Simulation summary

C20H8F2Mn2O8S2 (P-1) / r²SCAN+rVV10 / bulk modulus K 12 GPa
CuAgSb2N4 (I-4) / PBEsol / bulk modulus K 133 GPa
TeSe (P1) / r2SCAN (remark: doubtful: it relaxed to a cell whose proportions differ from the given one's by over 8%) / bulk modulus K 16 GPa
Nb3ZrBi2P2 (P3m1) / PET-OMat-S (machine-learned potential) / bulk modulus K 118 GPa
Cu2In2SnSb (R3m) / HSE06 / bulk modulus K 66 GPa
FeRuPtAu5 (Pmm2) / SevenNet-0 (machine-learned potential) (remark: doubtful: it relaxed to a cell whose proportions differ from the given one's by over 8%) / bulk modulus K 135 GPa
CaIn (Pm-3m), on the lattice of CaLi / SevenNet-0 (machine-learned potential) / bulk modulus K 24 GPa
Y2PdAg (Fm-3m) / WC / bulk modulus K 90 GPa
Ag6CdIn (P4/mmm) / PBEsol / bulk modulus K 107 GPa
CuGe4 (P3_121) / r2SCAN / bulk modulus K 69 GPa
Ti3TaCoAl5 (P4mm) / PET-OMat-S (machine-learned potential) / bulk modulus K 125 GPa
PtPdTe3Se (P3m1) / PBEsol / bulk modulus K 70 GPa
Sc4AuAg2Cd (R-3m) / r2SCAN / bulk modulus K 90 GPa
Co7In (Fm-3m) / MACE-MPA-0 (machine-learned potential) / bulk modulus K 181 GPa
ZrFeSi (P4/nmm), at the lattice parameters of LuFeSi / HSE06 / bulk modulus K 97 GPa
ZnHfNbC (P2/m), on the lattice of MgHfNbC / MACE-MPA-0 (machine-learned potential) / bulk modulus K 80 GPa